InClBr2 (space group C2), sheet, 1 layer | rVV10 | E_vac − E_CBM: 4.68 eV
calcium metagermanate(001) (space group C2/c), slab thickness = 5.4 Å | DFT (PBEsol) | E_vac − E_CBM: 2.88 eV
PbBa4At4(110) (space group C2/m), slab thickness = 9.6 Å | hybrid DFT (HSE06) | E_vac − E_CBM: 2.32 eV
ZnWO4 (space group P21/c), (010) surface, 9.3 Å film | DFT (r2SCAN) | E_vac − E_CBM: 4.54 eV
Ag2SiS3(100) (space group Cmc2_1), slab thickness = 5.7 Å | LAK | E_vac − E_CBM: 3.26 eV
Ni2Se3S (space group C2/m), sheet, 1 layer | rVV10 | E_vac − E_CBM: 5.15 eV
ScRbCs2F6(110) (space group Fm-3m), slab thickness = 6.6 Å | DFT-LDA | E_vac − E_CBM: 1.06 eV
CoCaNaH6(110) (space group F-43m), slab thickness = 9.8 Å | TASK | E_vac − E_CBM: 2.05 eV
Zn2HgCd2S5(010) (space group Cm), slab thickness = 4.0 Å | HSEsol | E_vac − E_CBM: 3.52 eV
PtHf2Se4Te2, Te_Se^{×} (site 2 of 4) in a sheet, supercell size: 27 atoms | mTASK (remark: doubtful) | E_vac − E_CBM: 4.19 eV
PtOF2 (space group Pca2_1), 2D sheet, layer count 1 | rVV10 | E_vac − E_CBM: 8.50 eV
In2ZnAg2S5(010) (space group Cm), slab thickness = 7.9 Å | optPBE-vdW | E_vac − E_CBM: 4.73 eV
CdSnZn2Te4 (space group I-4), (100) surface, 13.0 Å film | DFT (r2SCAN) (remark: doubtful: the cells may differ in a second way, such as a distortion that only some of them made, so their differences needn't come from the stated change) | E_vac − E_CBM: 4.18 eV
GdKTe2(10-10) (space group R-3m), slab thickness = 7.7 Å | DFT (PBEsol) | E_vac − E_CBM: 4.29 eV
Bi2S2Se(010) (space group Immm), slab thickness = 13.8 Å | rev-vdW-DF2 | E_vac − E_CBM: 4.53 eV
ordered In0.5Ga0.5S(010) (space group C2/c), slab thickness = 11.9 Å | MGGAC | E_vac − E_CBM: 5.34 eV
ZnAgPS4(100) (space group I-4), slab thickness = 8.5 Å | GAM | E_vac − E_CBM: 3.47 eV
Mg2SeI2, 2D sheet | hybrid DFT (HSE06) | E_vac − E_CBM: 3.29 eV
Lu2Ba3O6(101) (space group I4/mmm), slab thickness = 4.2 Å | EV93 | E_vac − E_CBM: 1.67 eV
2H-copper(I) aluminate(10-10), slab thickness = 12.3 Å | DFT-LDA | E_vac − E_CBM: 3.70 eV
In2B2PAs3(010) (space group Cm), slab thickness = 9.3 Å | DFT (PBEsol) | E_vac − E_CBM: 4.09 eV
YLuO4(010) (space group Cm), slab thickness = 5.4 Å | HSEsol+SOC | E_vac − E_CBM: 1.25 eV
SnZrS4 (space group P2_1/m), 2D sheet, layer count 1 | r²SCAN+D3(BJ) | E_vac − E_CBM: 5.29 eV
ordered HfSe1.25Te0.75 (space group Pm), 2D sheet, 2-layer | r²SCAN+D3(BJ) | E_vac − E_CBM: 4.98 eV
Al3B5N5P3 (space group Cm), 2D sheet, 2-layer | HSE06+D3(BJ) (remark: doubtful: the cell may not be fully relaxed) | E_vac − E_CBM: 3.86 eV
VRb2F2Cl4(110) (space group C2/m), slab thickness = 11.2 Å | HSEsol | E_vac − E_CBM: 4.53 eV
BiLaO4(001) (space group C2/c), slab thickness = 4.1 Å | r²SCAN+D3(BJ)-ATM | E_vac − E_CBM: 4.45 eV
SnAuLa(110) (space group F-43m), slab thickness = 9.7 Å | r²SCAN+D3(BJ) | E_vac − E_CBM: 3.26 eV
Cs2N3Br (space group P4/mbm), (100) surface, 6.3 Å film | DFT (PBEsol) | E_vac − E_CBM: 1.15 eV
CdGaNO (space group Pca21), (010) surface, 13.8 Å film | DFT-LDA | E_vac − E_CBM: 4.65 eV
AlGaBAs3(100) (space group Imm2), slab thickness = 9.4 Å | hybrid DFT (HSE06) | E_vac − E_CBM: 4.57 eV
ReSeTe (space group P-1), sheet, 2 layers | HSE06+D3 | E_vac − E_CBM: 3.74 eV